First-principles data

Formula; Symmetry; System; Method; Remark; Result
CH3C(C)CH2* -> CH3C(C)CH* + H* on γ-TiAl(110) with Al termination; -; -; rev-vdW-DF2; this method missed its lab check; activation barrier from the adsorbed reactant 0.65 eV
clean amorphous InGaZnO4; -; N atom (bonded to 2 C and Zr, and to In of the surface) of intact adsorbed Zr(NMe2)4, coverage 0.86 per nm²; r2SCAN+rVV10; "one small patch, and a learned potential made the glass; partly dissociated, with a bond stretched by over 18%"; "shortest bond length N-C 1.47 Å; longest bond length N-C 1.48 Å; bond length N-Zr 2.45 Å; bond length N-In (to the surface) 2.20 Å; height above the adsorbate-free surface's top heavy atom 0.8 Å"
SiHOH* on mixed Ru/Si-terminated RuSi(110) (CsCl structure); -; -; rev-vdW-DF2; -; "net Bader charge on the adsorbate 0.44 e; work function change on adsorption (one adsorbate per 0.97 nm²) -0.59 eV; highest harmonic wavenumber of the adsorbate 3695 cm-1"
the aqueous equilibrium [Pb(H2O)6]²⁺ + C6H5O7³⁻ ⇌ [Pb(C6H5O7)(H2O)2]⁻ + 4 H2O; -; ligand, in any protonation state: citrate; PBE0-D3(BJ)/SMD//B3LYP-D4 with 12 explicit outer waters; "the same calculation in ωB97M-V/SMD missed its lab check; the method's mean absolute error on like measurements is 2.2 log units"; log10 of the binding constant at 25 °C 11.5
interstitial hafnium within the layer of free-standing single-layer 1T-HfSe2; -; -; r2SCAN+rVV10; "a shallow level, mostly set by the cell's size; depends on the cell's size; the same atoms are lower as another defect; such values missed their lab check"; "transition level above valence band (+1/0) 0.78 eV; transition level below conduction band (+1/0) 0.17 eV; transition level relative to the vacuum level (+1/0) -5.12 eV"
Ca5Au3; I4/mcm; r2SCAN structure; r2SCAN + Boltzmann transport with a constant mean free path; this method missed its lab check; "apparent carrier density from the size of the mean Hall coefficient at 295 K 1.03 ×10²² cm⁻³; Hall mobility at 295 K per nm of mean free path 2.55 cm²/(V s)"
α-Al2O3; R-3c, No. 167; Zr-for-Al substitution; DD-RSH-CAM; "less sure for a partly filled d or f shell; the host's gap may be too wide; this method missed its lab check"; "transition level above valence band (+1/0) 7.33 eV; transition level below conduction band (+1/0) 2.65 eV; transition level above valence band (0/-1) 8.60 eV; transition level below conduction band (0/-1) 1.38 eV"
amorphous WO3 with 4.1 × 10¹⁴ OH/cm² (model of W native oxide); -; reaction O-H* + Ru(dmbd)(CO)3 → O-Ru(CO)3(dmbd·H)* (Ru(dmbd)(CO)3 = tricarbonyl(2,3-dimethylbutadiene)ruthenium), 1.46 nm² cell, gas at 10 Pa; transition-state theory on HSE06-D3(BJ)//r2SCAN+rVV10; "r2SCAN+rVV10 missed its lab check on sticking probabilities; a lower path may exist; one patch of a glass that a learned potential made"; "Arrhenius activation energy of the reaction from the adsorbed state (250 °C) 0.44 eV; log10 of the rate constant of the reaction from the adsorbed state in s⁻¹ (250 °C) 8.6; log10 of the reverse rate constant in s⁻¹ (250 °C) 8.3; log10 of the forward rate per site in s⁻¹, ignoring the reverse reaction (250 °C) 0.1"
Cl adsorbed on clean Si(100)-p(2×2) with tilted dimers, 5.1 atoms/nm²; -; removal of one surface atom as SiCl(g), 1.18 nm² cell; HSE06//r2SCAN+rVV10; "not checked against measurements; an upper bound"; removal energy (at the easiest site found, with any ligands taken from the surface) 5.92 eV
monoclinic (P21/c) Hf0.5Zr0.5O2 with S on 3.12% of the anion sites; -; stress-free, one quasi-random Hf16Zr16O62S2 cell; HSE; not checked against measurements; mean optical permittivity 4.61
non-crystalline Ga-Zn oxide of metal composition Ga:Zn = 2:1; -; "O atom (bonded to 3 Ga; 1.63 Å from the defect) at interstitial H (charge -1; as a hydroxyl; nearest metals Ga at 2.4 Å, Zn at 2.4 Å, Ga at 2.7 Å, Ga at 2.9 Å and Ga at 2.9 Å)"; r²SCAN; "not checked against measurements; a learned potential made the glass; metals trap two of the electrons, and in HSE06 such forms are almost never as stable as charge +1; includes a lasting rearrangement of the glass; without the cell's charged background, about 0.2 eV higher per unit of positive charge; with the core hole its sign may differ"; "initial-state O 1s binding-energy shift (relative to its element's mean in the defect-free film) 0.10 eV; initial-state O 1s binding-energy shift (relative to the same atom without the defect) 0.00 eV"
tetragonal (P42/nmc) phase of Hf0.5Zr0.5O2 doped with Er on 6.25% of cation sites, with 1.56% of the O sites vacant for charge compensation; -; clamped to the polar phase's (001) plane at +2% biaxial strain, in its own lowest orientation, one quasi-random Hf15Zr15Er2O63 cell; r2SCAN+rVV10; "not checked against measurements; the tetragonal cell is distorted, and is tetragonal only on average"; mean optical permittivity 4.60
gas-phase reaction [Li(OMe)]2 → 2 Li(OMe); -; -; PBE0-D3(BJ); not checked against measurements; "dissociation enthalpy at 298 K 237.8 kJ/mol; reaction entropy at 298 K and 1 bar 127 J/(mol K)"
excess Rh atom in a SiC:H dielectric with 42% H; -; charge 0, mean over cells' lowest sites; HSE06 on r2SCAN geometries; "not checked against measurements; the glass is a bond-switching model; charge or spin leaves the guest in some cells"; solution energy (against a free Rh atom) -3.86 eV
dried amorphous SiO2 substrate with exposed, strained silicon sites and 1.4 × 10¹⁴ free OH groups per cm²; -; "C atom (in C2H4O; bonded to 3 H and C) of reacted MeCHO (inserted into a surface Si-O bond), coverage 0.69 per nm²"; r2SCAN on r2SCAN+rVV10 geometries; "one small patch, and a learned potential made the glass; the surface is metastable, as it has a lower form; other products may be lower"; "Bader charge of C (ground state) -0.05 e; Bader charge of C (with the core hole, counting its charge) -1.09 e; adsorbate's gain of Bader electrons with the core hole (which overstates the charge transfer) 0.16"
wurtzite AlN; P63mc; Sb on Al's site, charge +2, no free-carrier scattering, averaged over directions; HSE06 (partly with r2SCAN force constants) + T-matrix and Boltzmann transport; "the same calculation in r2SCAN missed its lab check on dopants that give free carriers; the defect's scattering is probably a little low"; "lattice thermal conductivity at 300 K (1e17 defects/cm³) 339 W/(m K); lattice thermal conductivity at 300 K (1e18 defects/cm³) 325 W/(m K); lattice thermal conductivity at 300 K (1e19 defects/cm³) 259 W/(m K); lattice thermal conductivity at 300 K (1e20 defects/cm³) 127 W/(m K); lattice thermal conductivity at 300 K (1e21 defects/cm³) 37.8 W/(m K)"
second transition state in the aqueous cleavage of the Si-H bond of Si(OSiH3)(SiH3)(OH)-H (a cluster model of silicon with oxygen) by water; -; "3 further explicit waters, in pure water, associative path; at this point: Si-H breaks and H transfer"; ωB97M-V/SMD//B3LYP-D4; -; "Si-H Wiberg bond order (bond to the leaving group) 0.38; intrinsic atomic orbital charge on the central Si 1.40 e; intrinsic atomic orbital charge on the leaving H -0.29 e"
wurtzite AlN with Ga on 33.3% of the cation sites; -; stress-free, one quasi-random Al32Ga16N48 cell, lowest unconstrained path found for polarization reversal in 48 formula units; HSE06 on r2SCAN+rVV10 geometries; not checked against measurements; switching barrier 97.6 meV per formula unit
the product complex of the gas-phase ligand exchange Rh(CH2CHCH2)3 + SiH2I2 → Rh(CH2CHCH2)2I + SiH2ICH2CHCH2; -; singlet; ωB97X-D3(BJ); -; "entropy at 298 K and 1 bar relative to the separated reactants -174.5 J/(mol K); total Hirshfeld charge on the first reactant's atoms 0.29 e"
clean Mo(110); -; "reaction TaCl5 → TaCl4* + Cl* at a full inhibitor layer of butanethiol (bound by BuSH → C4H9S* + ½ H2; 5.9 per nm²), less one molecule per cell,, 1.54 nm² cell, gas at 10 Pa"; transition-state theory on r2SCAN+rVV10; "not checked against measurements; from a constrained structure, not a true saddle; the adsorbed precursor is ionized, so this holds only at about one per cell; the top may be a constrained point on the way into the layer; with estimated vibrations"; "log10 of the prefactor of the reaction from the adsorbed state in s⁻¹ (400 °C) 12.2; log10 of the rate constant of the reaction from the adsorbed state in s⁻¹ (400 °C) 7.2"
O in the asymmetric (9 -5 -4 -3)/(-3 8 -5 -7) boundary of a 77°-misoriented hcp Ru bicrystal; -; lowest arrangement found, 2.17 solute atoms per nm²; LAK + Landauer transport; "the same calculation in r2SCAN missed its lab check on pure metals' clean boundaries; the solute changed the boundary's structure"; "specific resistance added to the clean boundary's 0.078 fΩ m²; specific resistance 0.790 fΩ m²; mean electron reflection probability (incident from the (9 -5 -4 -3) grain) 54.0 %; mean electron reflection probability (incident from the (-3 8 -5 -7) grain) 57.5 %; Landauer conductance per area 0.7054 ×10¹⁵ S/m²"
YIr2Si2; I4/mmm; -; GGA-PBEsol; not checked against measurements; "squared Drude plasma energy (along a) 14.8 eV²; squared Drude plasma energy (along c) 29.9 eV²"
clean Co(0001); -; "Cl atom (bonded to 3 Co of the surface; one of 2 alike) of reacted BCl3 (split into BCl (on Co) and 2 × Cl (on Co)), coverage 1.19 per nm²"; r2SCAN ΔSCF on r2SCAN+rVV10 geometries; "not checked against measurements; other products may be lower"; "core-level Cl 2p3/2 binding-energy shift (relative to Cl bonded to B in gaseous BCl3, after adding the adsorbate-free surface's work function) -3.21 eV; initial-state part of the Cl 2p3/2 shift (relative to Cl bonded to B in gaseous BCl3, after adding the adsorbate-free surface's work function) 0.19 eV; final-state (screening) part of the Cl 2p3/2 shift (relative to Cl bonded to B in gaseous BCl3, after adding the adsorbate-free surface's work function) -3.40 eV"
non-crystalline In-Zn oxide of metal composition In:Zn = 1:3; -; "O atom (bonded to 2 In and 2 Zn; 1.91 Å from the defect) at an O vacancy (charge +2; the missing O was bonded to 3 In and 1 Zn; nearest metals Zn at 1.7 Å, In at 2.6 Å, In at 2.7 Å, In at 2.8 Å and Zn at 3.2 Å)"; LAK on r2SCAN geometries; "such values missed their lab check; a learned potential made the glass; includes a lasting rearrangement of the glass"; quadrupole coupling C_Q of ¹⁷O 3.46 MHz